Simulation summary

hexagonal BN, v_{B}; r²SCAN+rVV10 with HSE06 band edges; emission FWHM at 300 K for electron capture in charge state 0: 0.53 eV
O₂SSeSr₂Zn₂ (P3m1), La_{Sr}, Wyckoff site 1a, x = 0, y = 0, z = 0; r²SCAN with HSE06 band edges; (1+/0) level relative to the valence band maximum: 3.06 eV; (1+/0) level's depth below the conduction band minimum: 0.03 eV
sulvanite-type Cu₃Se₄V, Mn_{Cu}, in the growth limit that most favours this defect; r²SCAN with HSE06 band edges; defect formation energy ΔHD,q (q = +1, EF = EV): 0.04 eV; defect formation energy ΔHD,q (q = -1, EF = EV): 1.63 eV; defect formation energy ΔHD,q (q = -2, EF = EV): 3.36 eV
Cr₂Zr(110) surface (I4₁/amd), top layer a half-occupied layer of Cr, then Zr; r2SCAN meta-GGA; direction-averaged surface stress (tensile positive): 1.0 N/m
Ag₂Al₂SeTe₃(110) surface (C2), top layer Ag, then Te, from the bulk band edges; HSE06 hybrid DFT; E_vac − E_VBM: 5.61 eV
CdCu₂S₂Se₂Sn (C2), Hᵢ, in the growth limit that most favours this defect; r²SCAN with HSE06 band edges; formation energy (EF = Eg/2): 1.32 eV
SSeSi (Cmmm), Al_{Si}; HSE06 hybrid DFT (remark: further charges may be stable); (0/1-) level relative to the valence band maximum: 0.73 eV; (0/1-) level's depth below the conduction band minimum: 2.31 eV
CuFeCr4S8 (F-43m), (110) surface, ending in half a plane of Cr2S4 over CuFeCr2S4; r2SCAN meta-GGA; site-projected magnetic moment of the outermost Cr atoms: 2.60 μB; site-projected magnetic moment of the outermost Fe atoms: 3.52 μB
RhSnU(101̄0) surface (P6̄2m), top layer Sn, then Rh and, on the other side, top layer RhSnU, then Sn; r2SCAN meta-GGA; average surface energy of the two slab faces: 1.24 J m-2; average of the principal surface stresses (mean of both faces, tension positive): 1.2 N/m
wolframite-type MgO₄W (P2/c), Mgᵢ; DD-RSH-CAM (remark: further charges may be stable); (2+/0) level relative to the valence band maximum: 4.46 eV; (2+/0) level's depth below the conduction band minimum: 1.71 eV
S₄Se₂Ta₂V (Cm); HSE06 hybrid DFT; calculated monolayer band gap: 1.04 eV
BO₂SeY (Cmc2₁), Mg_{Y}; r²SCAN with HSE06 band edges (remark: further charges may be stable); N_unpaired (q = 0): 1; N_unpaired (q = -1): 0.00